Simulation summary

Sc3AuN (Imma) | r²SCAN | C11 227 GPa | C12 89.9 GPa | C13 62.9 GPa | C22 197 GPa | C23 99.2 GPa | C33 237 GPa
tetragonal strontium palladium aluminum germanide Sr2Pd3AlGe4 (P-4m2, #115) | r²SCAN | C11 132 GPa | C12 51.9 GPa | C13 73.7 GPa | C33 132 GPa | C66 25.0 GPa
Bi25FeO39 (P1) | r2SCAN+U | C45 -10.2 GPa | C46 0.1 GPa | C56 -1.1 GPa
monoclinic lanthanum yttrium sulfide La3YS4 (C2/m, #12) | r²SCAN | C46 -24.8 GPa
Fe3Co3Ni2 (Immm) | r²SCAN | C11 258 GPa | C12 175 GPa | C13 184 GPa | C22 344 GPa | C23 60.7 GPa | C33 365 GPa
triclinic AuPSe4 (P-1, #2) | r2SCAN+rVV10 | C45 -12.1 GPa | C46 -9.1 GPa | C56 10.6 GPa
triclinic lithium protactinium tungsten oxide Li2PaWO6 (P-1, #2) | r²SCAN | C45 -2.2 GPa | C46 12.0 GPa | C56 -20.8 GPa
cubic bismuth copper oxide BiCu6O8 (Fm-3m, #225) | r²SCAN | C11 193 GPa | C12 112 GPa | C44 44.6 GPa
monoclinic Ba-Au-Sn compound Ba2AuSn2 (C2/m, #12) | r²SCAN | C11 54.2 GPa | C12 27.0 GPa | C13 16.7 GPa | C22 61.6 GPa | C23 31.9 GPa | C33 62.2 GPa
orthorhombic calcium manganese oxide Ca4Mn3O10 (Pbca, #61) | r2SCAN+U | C44 102 GPa | C55 100 GPa | C66 115 GPa
Y2PdAu (P21/m) | r²SCAN | C11 127 GPa | C12 83.7 GPa | C13 69.8 GPa | C22 125 GPa | C23 72.1 GPa | C33 111 GPa
orthorhombic V-Fe-Ni compound VFe4Ni3 (Immm, #71) | r²SCAN | C44 103 GPa | C55 107 GPa | C66 146 GPa
tetragonal terbium rhodium germanide TbRh2Ge2 (I4/mmm, #139) | r²SCAN | C11 227 GPa | C12 114 GPa | C13 102 GPa | C33 229 GPa | C44 72.8 GPa | C66 101 GPa
N2O4 (P21/c) | r2SCAN+rVV10 | C46 -3.2 GPa
monoclinic Sc-Zr compound Sc3Zr (P21/m, #11) | r²SCAN | C46 0.4 GPa
triclinic C7H8N6O2S (P-1, #2) | r2SCAN+rVV10 | C44 11.0 GPa | C55 12.0 GPa | C66 11.7 GPa | C14 -3.9 GPa | C15 -8.1 GPa | C16 6.2 GPa
Fe2NiB (Pnma) | r²SCAN | C11 301 GPa | C12 137 GPa | C13 195 GPa | C22 375 GPa | C23 122 GPa | C33 260 GPa
monoclinic Au2K2P2Se6 (C2/m, #12) | r2SCAN+rVV10 | C46 3.2 GPa
orthorhombic erbium copper phosphide ErCuP2 (Pnma, #62) | r²SCAN | C11 179 GPa | C12 68.6 GPa | C13 65.0 GPa | C22 218 GPa | C23 60.2 GPa | C33 198 GPa
VSb2 (C2/m) | r²SCAN | C46 7.2 GPa
tetragonal strontium magnesium indium silicide SrMg2InSi (I4mm, #107) | r²SCAN | C11 84.5 GPa | C12 27.4 GPa | C13 25.0 GPa | C33 102 GPa | C44 43.6 GPa | C66 33.6 GPa
monoclinic barium cobalt oxide Ba5Co5O14 (C2, #5) | r2SCAN+U | C46 -0.2 GPa
B82-AlZr2 (P63/mmc, #194) | r²SCAN | C11 187 GPa | C12 93.7 GPa | C13 52.0 GPa | C33 201 GPa | C44 63.5 GPa
monoclinic Cu-Ga compound CuGa (C2/m, #12) | r²SCAN | C11 192 GPa | C12 79.5 GPa | C13 89.9 GPa | C22 199 GPa | C23 74.7 GPa | C33 157 GPa